First-principles data

When TaMo (space group Cmme) is calculated with AM05, the formation energy is -0.07 eV per atom.
We ran PBEsol+D3+SOC on AsSeCl (space group P3m1) and found that its hole mass (harmonic mean over directions) is 0.629 m_e.
When Zr2InAl (space group P4/mmm) (+1% isotropic strain within the (100) plane) is calculated with DFT-LDA, the volume is 19.7 Å³ per atom.
When CaAl2Ga4 (space group I4/mmm) is calculated with r2SCAN meta-GGA, the density of states within about 0.2 eV of the Fermi level is 0.375 states/eV per atom.
We ran DFT (PBEsol) on CdIn2Se4 (space group I-42m) (remark: doubtful) and found that its mean electronic relative permittivity is 8.314 and its long-wavelength refractive index (mean over directions) is 2.883.
When GaBAsSb (space group Pmm2) is calculated with DFT (PBEsol), the lowest optical phonon at the zone centre (negative if imaginary) is 65.44 cm⁻¹.
We ran PET-OMAD-S (machine-learned potential) on WSe3 (space group Pm-3m) (+0.8% isotropic strain within the (001) plane) and found that its energy relative to the unstrained cell is 2.461 meV/atom and its mean in-plane stress, positive in tension is 1.612 GPa.
We ran DFT (PBEsol) on LaIr2Al3 (space group P6/mmm) and found that its resistivity times mean free path, ρλ (in the basal plane) is 30.77 10⁻¹⁶ Ω m², its resistivity times mean free path, ρλ (along c) is 7.259 10⁻¹⁶ Ω m², its Poisson's ratio (Hill average) is 0.291, its longitudinal speed of sound in a polycrystal is 5.029 km/s, its transverse speed of sound in a polycrystal is 2.732 km/s and its elastic Debye temperature is 347.8 K.
We ran mBEEF on WMoO6 (space group R3m) (+1% uniaxial strain along [0001]) and found that its energy relative to the unstrained cell is 0.458 meV/atom and its uniaxial stress, positive in tension is 1.349 GPa.
When HfV2C (space group Cmmm) (on the lattice of HfTi2C) is calculated with r2SCAN meta-GGA, the magnetic moment is 0.19 μB per atom.
We ran PBEsol+D3 on Li5PS (space group P4/mmm) and found that its formation energy is -1.04 eV per atom.
When NbCo2B4 (space group Immm) is calculated with HSE06 hybrid DFT, the calculated band gap is 0.00 eV.
When SrCa2Tl2As4 (space group C2/m) (in the SrCa2In2As4 lattice) is calculated with r2SCAN meta-GGA (remark: without LO-TO splitting), the highest zone-center phonon is 210 cm⁻¹.
When NaLi2Tl2Br5 (space group Cm) is calculated with PET-MAD-S 1.6 (machine-learned potential), the volume is 29.0 Å³ per atom.
We ran DFT (PBEsol) on HfZr2TiN4 (space group Cmmm) and found that its formation energy is -1.87 eV per atom.
We ran PET-MAD-S 1.6 (machine-learned potential) on Cd2SnS3 (space group Immm) and found that its bulk modulus is 66 GPa.